DFT results

## a free-standing (001) film of 6 cation layers cut from polar orthorhombic (Pca21) ZrO2, polar axis c, with 1 H2O taken up on each face per 27 Å² cell, faces named by its polarization as cut
r²SCAN+rVV10 results
remark: not checked against measurements; the film left that phase as it relaxed, and what it became depends on the search
excess stress per face along the cell's 5.06 Å edge (positive if tensile): -2.94 N/m
excess stress per face perpendicular to the cell's 5.06 Å edge (positive if tensile): 3.13 N/m